Computed values

Formula & Case & Functional & Remark & Reaction rate per bond at 400 °C in equilibrium with a gas reservoir at 1 bar (log10 of the value in s⁻¹) & Reaction rate per bond at 900 °C in equilibrium with a gas reservoir at 1 bar (log10 of the value in s⁻¹) \\
\hline
amorphous ZnSnO3 & reaction Sn-O + NH3 → Sn-NH2 + H-O of one molecule with one Sn-O bond, at one 2.03 Å bond picked as typical, with the attacked Sn bonded to 6 O, and the leaving O to 1 Zn and 2 Sn at angles of 106° and 128° to the bond & transition-state theory on r2SCAN+rVV10 & not checked against measurements; a learned potential made the glass; other bonds change too; the search is unsure in glasses with a metal; rough, as the saddle's unstable mode wasn't resolved; the energy may include a settling of the glass; a higher saddle may lie on the way; no tunnelling or back reaction & -15.4 & -7.0 \\
vitreous La2Si2O7 & reaction Si-O + CH3OH → Si-OCH3 + H-O of one molecule with one Si-O bond, at one 1.63 Å bond picked for a low transition state and for a low product, with the attacked Si bonded to 4 O, and the leaving O to 1 Si and 2 La at angles of 100° and 130° to the bond & transition-state theory on r2SCAN+rVV10 & not checked against measurements; a learned potential made the glass; other bonds change too; the search is unsure in glasses with a metal; the highest of 2 saddles; includes a lasting rearrangement of the glass; no tunnelling or back reaction & 3.7 & 3.7 \\